{"compound": "first-formed intermediate of the etch step in which aqueous H2PO4⁻ breaks the Si-N linkage of the silicon nitride model compound Si(NHSiH3)2(NH2)-NH2", "system": "3 further explicit waters, etchant at 1 mol/L, associative path; at this point: adduct", "method": "B3LYP-D4/C-PCM", "Si–N(leaving group) distance [Å]": 1.754, "interatomic distance between Si and O in the new bond [Å]": 1.783, "new bond–leaving group bond angle [°]": 94}
{"compound": "cadmium telluride", "space_group": "F-43m, #216", "system": "under uniaxial tension along [210], all other stress components relaxed", "method": "RPBE", "remark": "not checked against measurements", "critical engineering strain εc at peak tensile stress [%]": 27.5}